Simulation summary

[r²SCAN] Zr3Ti2Mn3 (space group R3m, rhombohedral): calculated density = 6.15 g cm⁻³, signed distance to the hull of all other phases (positive above) = 29 meV atom⁻¹, cohesive energy per atom = 4.58 eV/atom, N(EF) = 0.87 per eV per atom
[r²SCAN] MgInSi (space group P21/c): calculated density = 4.20 g cm⁻³, signed distance to the hull of all other phases (positive above) = 65 meV atom⁻¹, cohesive energy per atom = 2.97 eV/atom, N(EF) = 0.27 per eV per atom
[r²SCAN] fcc Ga, no spin: calculated density = 6.49 g cm⁻³, cohesive energy per atom = 2.70 eV/atom, N(EF) = 0.40 per eV per atom; vs experimental value: Ga (Cmce): cohesive energy = 272 kJ/mol (heat of sublimation); Ga (orthorhombic, Cmce): density = 5.904 g/cm³
[r²SCAN] B6O (space group R-3m): calculated density = 2.62 g cm⁻³, signed distance to the hull of all other phases (positive above) = -41 meV atom⁻¹, cohesive energy per atom = 6.47 eV/atom; vs experimental value: density = 2.65 g/cm³ (B4C type, powder, calculated from cell for B12O2, X-ray density)
[r2SCAN+U] DyNiPtO4 (space group P1, triclinic): calculated density = 9.54 g cm⁻³, signed distance to the hull of all other phases (positive above) = 136 meV atom⁻¹, N(EF) = 0.04 per eV per atom
[r²SCAN] LaCu2Au4 (space group Pnma): calculated density = 13.55 g cm⁻³, signed distance to the hull of all other phases (positive above) = 51 meV atom⁻¹, cohesive energy per atom = 4.06 eV/atom, N(EF) = 0.40 per eV per atom
[r²SCAN] Cr2S3 (space group R-3c, rhombohedral): calculated density = 3.89 g cm⁻³, signed distance to the hull of all other phases (positive above) = 7 meV atom⁻¹, cohesive energy per atom = 4.20 eV/atom; vs experimental value: Cr2S3 (phase not stated): density = 3.8 g/cm³, cohesive energy = 4.05 eV per atom (heats of formation)
[r2SCAN+rVV10] RuIrO5 (space group C2/m, monoclinic): calculated density = 7.97 g cm⁻³, cohesive energy per atom = 5.01 eV/atom, N(EF) = 0.115 per eV per atom
[r2SCAN+rVV10] In2Ge2Te5 (space group P312, trigonal): calculated density = 5.81 g cm⁻³, signed distance to the hull of all other phases (positive above) = 78 meV atom⁻¹, cohesive energy per atom = 3.08 eV/atom, N(EF) = 0.12 per eV per atom
[r2SCAN+rVV10] Nb2MoO7 (space group C2/c, monoclinic): calculated density = 5.58 g cm⁻³, signed distance to the hull of all other phases (positive above) = 46 meV atom⁻¹, cohesive energy per atom = 6.60 eV/atom, N(EF) = 0.11 per eV per atom
[r²SCAN] SrMn2Co2AlGe2Si (space group P4mm): calculated density = 6.06 g cm⁻³, cohesive energy per atom = 4.09 eV/atom, N(EF) = 0.402 per eV per atom
[r²SCAN] BaSc2O4 (space group Fd-3m, cubic): calculated density = 4.60 g cm⁻³, signed distance to the hull of all other phases (positive above) = 117 meV atom⁻¹, cohesive energy per atom = 6.54 eV/atom
[r2SCAN+rVV10] Ti2Ni4P3 (space group Pnma, orthorhombic): calculated density = 6.56 g cm⁻³, signed distance to the hull of all other phases (positive above) = 9 meV atom⁻¹, cohesive energy per atom = 5.40 eV/atom, N(EF) = 0.67 per eV per atom
[r2SCAN+rVV10] RbAgSnBi2 (space group Pnma): calculated density = 7.34 g cm⁻³, signed distance to the hull of all other phases (positive above) = 66 meV atom⁻¹, cohesive energy per atom = 2.67 eV/atom, N(EF) = 0.15 per eV per atom
[r²SCAN] γ-P3N5: calculated density = 3.61 g cm⁻³, signed distance to the hull of all other phases (positive above) = 88 meV atom⁻¹, cohesive energy per atom = 4.60 eV/atom; vs experimental value: density = 3.65 g/cm³ (γ)
[r2SCAN+rVV10] ErYO2(SeO4) (space group Cc, monoclinic): calculated density = 6.25 g cm⁻³, signed distance to the hull of all other phases (positive above) = 47 meV atom⁻¹
[r²SCAN] Ga2NbO5 (space group P-1, triclinic): calculated density = 5.28 g cm⁻³, signed distance to the hull of all other phases (positive above) = 70 meV atom⁻¹, cohesive energy per atom = 5.59 eV/atom
[r2SCAN+rVV10] Cr2InAs3 (space group Cmc2_1, orthorhombic): calculated density = 6.57 g cm⁻³, signed distance to the hull of all other phases (positive above) = 161 meV atom⁻¹, cohesive energy per atom = 3.45 eV/atom, N(EF) = 0.19 per eV per atom
[r2SCAN+rVV10] CuAsF5 (space group P-1, triclinic): calculated density = 3.85 g cm⁻³, signed distance to the hull of all other phases (positive above) = 61 meV atom⁻¹, cohesive energy per atom = 3.71 eV/atom
[r2SCAN+rVV10] Zn2Nb2Te5 (space group Fdd2): calculated density = 6.67 g cm⁻³, signed distance to the hull of all other phases (positive above) = 74 meV atom⁻¹, cohesive energy per atom = 3.74 eV/atom
[r2SCAN+rVV10] MgSnO (space group Pmma, orthorhombic): calculated density = 4.94 g cm⁻³, signed distance to the hull of all other phases (positive above) = 103 meV atom⁻¹, cohesive energy per atom = 4.62 eV/atom, N(EF) = 0.07 per eV per atom
[r²SCAN] AlNb3O6 (space group R-3c): calculated density = 6.09 g cm⁻³, signed distance to the hull of all other phases (positive above) = 52 meV atom⁻¹, cohesive energy per atom = 6.71 eV/atom
[r²SCAN] Sc3Ti3Mn6Ge4Si2 (space group P-62m, hexagonal): calculated density = 5.65 g cm⁻³, signed distance to the hull of all other phases (positive above) = 26 meV atom⁻¹, cohesive energy per atom = 4.55 eV/atom, N(EF) = 0.59 per eV per atom
[r²SCAN] TiFeAl (space group Imma): calculated density = 5.03 g cm⁻³, signed distance to the hull of all other phases (positive above) = 22 meV atom⁻¹, cohesive energy per atom = 4.66 eV/atom, N(EF) = 0.52 per eV per atom